First-principles data

Q: What does r2SCAN+rVV10 give for a surface O atom (bonded to 3 Al; accepting an H bond from O; 3.0 Å below the adsorbate-free surface's top heavy atom) beside intact adsorbed SiF4 on a-Al$_{2}$O$_{3}$ (7.2 OH/nm²) (adsorption density 0.90 nm⁻²) (remark: one small patch, and a learned potential made the glass; the surface is metastable, as it has a lower form; a bond of the surface opens)?
A: The smallest bonded O–Al distance is 1.77 Å, the longest O–Al bond length is 1.89 Å and the H-bond distance as acceptor, measured to the H on the donor O is 1.68 Å.